Simulation summary

Formula  Symmetry  Method  Mean atoms-in-molecules (AIM) charge on Pu [e]  Mean atoms-in-molecules (AIM) charge on Pt [e]  Mean atoms-in-molecules (AIM) charge on In [e]
Pu2Pt2In  P4/mbm  r²SCAN  1.40  -1.37  -0.06